Within DFT (r2SCAN), a Ga4TbTi2(112) slab (I4/mmm) is found to have a work function φ of 3.91 eV.
Cr<sub>5</sub>S<sub>8</sub> (C2/m) was studied in DFT (r2SCAN), where its V/N equals 17.4 Å³/atom.
Pd4Ag3 (R-3m) was studied in DFT (r2SCAN), where its shear modulus equals 50 GPa and its Young modulus equals 134 GPa.
Cd<sub>5</sub>TeS<sub>4</sub> (I-4) (carriers: holes) was studied in hybrid DFT (HSE06), where its hole mass m<sub>h</sub> along the lowest-mass direction with the HSE06 hybrid functional equals 0.99 m₀, its HSE06-calculated hole mass m<sub>h</sub> along the highest-mass direction equals 1.11 m₀, its assured DOS mass m<sub>d</sub>* for holes from HSE06 equals 0.97 m₀, its N<sub>v</sub>*K* for holes (HSE06) equals 0.9, its assured hole Fermi surface complexity factor (HSE06) equals 0.9 and its minimum same-k energy spacing between the topmost valence band and the next near the valence band maximum in HSE06 equals 0.04 eV.
The (0 0 1) surface plane of Cu<sub>5</sub>Au<sub>6</sub> (I4/mmm) was studied in DFT (r2SCAN), where its γ<sub>surf</sub> equals 0.85 J/m².
The (0 0 1) surface plane of Nb<sub>5</sub>Se<sub>2</sub> (I4/mmm) was studied in vdW-DF3-opt2, where its γ<sub>surf</sub> equals 0.26 J/m².
BeP2 (P21/c) was studied in DFT (r2SCAN), where its ε<sub>static</sub> (point-charge screening) equals 8.8.
TeSe<sub>3</sub>O (P1) was studied in r2SCAN+rVV10, where its magnetic moment per atom equals 0.00 μB per atom.